Calculated properties

DFT (r2SCAN) run on GaAl5 (space group Cmmm, orthorhombic) finished: D(E_F) = 0.37 per eV per atom
DFT (r2SCAN) run on Ba7Sr2 (space group P-31m) finished: D(E_F) = 1.68 per eV per atom
r²SCAN+rVV10 run on La2NTe (space group P4/nmm, tetragonal) finished: D(E_F) = 0.45 per eV per atom
DFT (r2SCAN) run on La5Sn3Cl (space group P6_3/mcm, hexagonal) finished: D(E_F) = 0.42 per eV per atom
DFT (r2SCAN) run on Cu8Ga3 (space group C2/m, monoclinic) finished: D(E_F) = 0.27 per eV per atom
DFT (r2SCAN) run on HfPdAgAl (space group F-43m, cubic) finished: D(E_F) = 0.36 per eV per atom
DFT (r2SCAN) run on MnCu4Au5 (space group P4/mmm, tetragonal) finished: D(E_F) = 0.30 per eV per atom
DFT (r2SCAN) run on La4Pt3Ag (space group Pmm2, orthorhombic) finished: D(E_F) = 0.79 per eV per atom
DFT (r2SCAN) run on La2Pd4AuAl3 (space group P-4m2, tetragonal) finished: D(E_F) = 0.54 per eV per atom
DFT (r2SCAN) run on La3Au3Zn (space group C2/m) finished: D(E_F) = 0.82 per eV per atom
DFT (r2SCAN) run on NiCu3Al2 (space group Cmmm) finished: D(E_F) = 0.34 per eV per atom
DFT (r2SCAN) run on V2FeRh (space group Pmma, orthorhombic) finished: D(E_F) = 0.83 per eV per atom